Calculated properties

## Fe₂PdNi(100) surface [I4/mmm, #139], 5.4 Å thick film
MACE-MPA-0 (machine-learned potential) results
surface energy: 1.9 J/m2

## Pt₆Pd₅Ga(001) surface [Immm, #71], 17.5 Å thick film
r²SCAN results
surface energy: 1.9 J/m2

## MgHg₂SSe₂(010) surface [Cmc2₁, #36], 3.6 Å thick film
r2SCAN+D3(BJ)-ATM results
surface energy: 0.3 J/m2

## Hf₄ZnInC₂(11-20) surface [P-6m2, #187], 6.5 Å thick film
r²SCAN results
surface energy: 2.1 J/m2

## ZrRhAu(110) surface [I4mm, #107], 12.1 Å thick film
r²SCAN results
surface energy: 1.5 J/m2

## TaRuCoZn [F-43m], (110) surface, 12.7 Å film
r2SCAN+rVV10 results
surface energy: 3.0 J/m2

## TlSbO4 [Cmmm], (100) surface, 3.4 Å film
PBEsol results
surface energy: 1.9 J/m2

## Pd₃Al(101) surface [I4/mcm, #140], 4.4 Å thick film
EAM (force field) results
remark: doubtful
surface energy: 1.4 J/m2

## Cu₂GeSe₂Te(100) surface [Imm2, #44], 8.1 Å thick film
MACE-MPA-0 (machine-learned potential) results
surface energy: 0.3 J/m2

## DyCuSi(11-20) surface [P6₃/mmc, #194], 6.1 Å thick film
MACE-MPA-0 (machine-learned potential) results
surface energy: 1.5 J/m2

## Sn₆S₂SeTe₃(010) surface [C2/m, #12], 6.4 Å thick film
r²SCAN results
surface energy: 0.5 J/m2

## Ni₄ZnAl(100) surface [C2/m, #12], 7.6 Å thick film
r²SCAN results
surface energy: 2.2 J/m2

## BaMnFeP₂(100) surface [I-4m2, #119], 3.8 Å thick film
HSE06 results
remark: doubtful: it includes the strain energy of another functional's geometry
surface energy: 0.7 J/m2

## Ge2Sb2SeTe4 [Cm], (010) surface, 5.9 Å film
HSEsol results
remark: doubtful: it includes the strain energy of another functional's geometry
surface energy: 0.1 J/m2

## V₂Ru(001) surface [Cmcm, #63], 10.5 Å thick film
SevenNet-0 (machine-learned potential) results
surface energy: 2.3 J/m2

## Zn3S2Te [Imm2], (010) surface, 11.9 Å film
PBEsol results
surface energy: 0.5 J/m2